First-principles data

- La2Pd4GaAl3 in C222: MS1 DOS within ~0.4 eV of EF 0.640 states/eV per atom